First-principles data

Mg2SnSiN4 (I-42m, No. 121), at a pressure of 4.5 GPa / r²SCAN / mean electron mass: 0.26 m_e
CrWFe10 (Cm, No. 8) / PET-OMat-S (machine-learned potential) / bulk modulus: 132 GPa
Mn2PtAl3 (Pmmm, No. 47), moments alternating up-down-up-down / HISS (remark: doubtful: it relaxed to a cell whose proportions differ from the given one's by over 8%) / net moment: 0.00 μB/atom
WHfSiGe3 (C2) / PET-OMat-S (machine-learned potential) / energy of formation: -0.18 eV/atom
K5CoSeO2 (P4/mmm, No. 123) / GGA-PBEsol / volume: 26.8 Å³/atom
MnFePdNi5 (P4/mmm, No. 123) / GGA-PBEsol / density: 9.352 g/cm³ / mean distance to the nearest neighbour: 2.497 Å / lattice constant a: 3.578 Å / lattice constant c: 7.083 Å / mean distance from the Pd site to its 12 nearest neighbours: 2.543 Å
PbFBr (Cmcm), started as Cmcm / LDA / theoretical smallest direct gap: 2.784 eV
ZnV2O4 (R3m, No. 160), non-spin-polarized / vdW-DF2 / theoretical band gap: 0.00 eV
ScSbSeTe2 (R3m, No. 160) / HSE06+D3(BJ) / theoretical smallest direct gap: 0.892 eV
CoMn2TiO6 (R3, No. 146) / LDA (remark: doubtful: it includes the strain energy of another functional's geometry) / energy of formation: -2.29 eV/atom
Ca2SnSe4 (Cmmm, No. 65) / LDA (remark: doubtful: the gap is so narrow that the bands may be inverted) / hole mass (harmonic mean over directions): 0.294 m_e
NaGaBi (C2/m) / GGA-PBEsol / density: 5.873 g/cm³ / mean distance to the nearest neighbour: 2.824 Å / lattice constant b: 4.498 Å / β of the conventional cell: 98.34 ° / mean distance from the Bi site to its 7 nearest neighbours: 3.039 Å
K2Sn4SeS7 (P1, No. 1), (010) plane strained biaxially by +3% / HSE06 / theoretical band gap: 2.54 eV
Cd2CrAl3O8 (R-3m, No. 166) / r²SCAN / volume: 10.7 Å³/atom
W4Ni3 (P6/mmm, No. 191) / r²SCAN / bulk modulus: 297 GPa
C4Cl6Ge2O4Ru (P21/c, No. 14) / r2SCAN+rVV10 (remark: doubtful) / mean electron mass: 4.17 m_e